First-principles data

Crystal & System & Method & Closest erbium–selenium distance, charge state +1 [Å] & Distance of the Er atom from the lattice site, charge +1 [Å] \\
\hline
alpha-germanium monoselenide & erbium on the germanium site & DD-RSH-CAM & 2.84 & 0.58 \\